First-principles data

1. orthorhombic Y2Co3Ga4 in Fmmm: r²SCAN Y 4d orbital occupancy per atom 2.2, occupied Y 4d band center relative to the Fermi level -2.45 eV, Co 3d orbital occupancy per atom 7.8, occupied Co 3d band center relative to the Fermi level -2.30 eV, Ga 4s orbital occupancy per atom 1.2, occupied Ga 4s band center relative to the Fermi level -6.59 eV
2. monoclinic Ba3AuAs in C2/m: r2SCAN+rVV10 Ba 5p orbital occupancy per atom 6.0, occupied Ba 5p band center relative to the Fermi level -14.39 eV, Au 5d orbital occupancy per atom 9.9, occupied Au 5d band center relative to the Fermi level -4.62 eV, As 4s orbital occupancy per atom 1.8, occupied As 4s band center relative to the Fermi level -9.97 eV
3. tetragonal BaPt4Si4 in I4/m: r²SCAN Re ε_r at 633 nm wavelength 13, optical dielectric constant (imaginary part, 633 nm) 11
4. orthorhombic Th3In5 in Cmcm: r²SCAN width of the hyperbolic region 0.00 eV, mean imaginary dielectric constant ε₂ due to interband transitions at wavelengths of 800 to 2500 nm 42
5. triclinic C16H14CoN4O2S2 in P-1: r2SCAN+rVV10 effective mass of holes in the a direction 1.1 m0
6. hexagonal BaZnSi in P63/mmc: r²SCAN dip position in the reflection spectrum 550 nm, reflectance R(λ_dip) 32 %
7. orthorhombic Sr2GaAlS5 in Cmc21: HSE06 calculated smallest direct band-gap energy E_g,dir 3.12 eV, calculated band gap in the presence of spin-orbit coupling 3.09 eV
8. Sr2Pt3O9 in I23: r²SCAN elastic constant C11 163 GPa, elastic constant C12 26.0 GPa, elastic constant C44 31.3 GPa
9. RbLiSe in P4/nmm: HSE06 calculated E_gap 3.38 eV
10. trigonal KMnVCl6 in P312: r2SCAN+U+rVV10 CBM effective mass 4.80 m0
11. triclinic K2AgSnCl8 in P-1: r2SCAN+rVV10 energy above the convex hull 68 meV/atom, cohesive energy 3.00 eV atom⁻¹, mass per unit volume 2.86 g cm⁻³, heat of formation with spin-orbit effects included -1.420 eV atom⁻¹
12. monoclinic Cs3Bi2NpS6 in C2/m: HSE06 calculated E_gap 2.02 eV